hydrogen interstitial (H_i) in a-InGaZnO4 quenched at a rate of 3 K/ps, mean over 4 sites with 2 Zn around the site | HSE06 (remark: a learned potential made the glass; probably too shallow; leaves out levels buried in the valence band) | Kohn-Sham eigenvalue of the occupied H state minus E_CBM (q = -1) -1.81 eV